Simulation summary

HfNb2C3 (No. 164) by r2SCAN => net magnetic moment μ 0.0 μB per atom
Gd2IrHg (No. 225) by r²SCAN+rVV10 (remark: the magnetic order is undecided) => net magnetic moment μ 0.0 μB per atom
NaCu3Ni4O12 (Im-3) by r2SCAN => net magnetic moment μ 0.1 μB per atom
B4C (Cm) by r²SCAN+rVV10 => net magnetic moment μ 0.0 μB per atom
PdSe2 (No. 15) by r2SCAN => net magnetic moment μ 0.0 μB per atom
KCuO2 (No. 63) by r2SCAN => net magnetic moment μ 0.0 μB per atom
CsCl-type TiCo by OFR2 => net magnetic moment μ 0.5 μB per atom
KMnI3 (No. 62) by HSE06 => net magnetic moment μ 0.0 μB per atom
Mn3CoSi (No. 198) by r2SCAN (remark: the magnetic order is undecided) => net magnetic moment μ 0.7 μB per atom
C40 MoSi2 by r2SCAN => net magnetic moment μ 0.0 μB per atom
Hg2CdTe2Se (No. 36) by r2SCAN => net magnetic moment μ 0.0 μB per atom
AlSbO3 (No. 148) by r2SCAN => net magnetic moment μ 0.0 μB per atom
CaZr2Ir2 (No. 139) by r2SCAN => net magnetic moment μ 0.0 μB per atom
L12 ZrIr3 (Pm-3m) by r2SCAN => net magnetic moment μ 0.0 μB per atom
Cd2ZnSe3 (No. 44) by r²SCAN+rVV10 => net magnetic moment μ 0.0 μB per atom
cubic perovskite RbSrCl3 by r2SCAN => net magnetic moment μ 0.0 μB per atom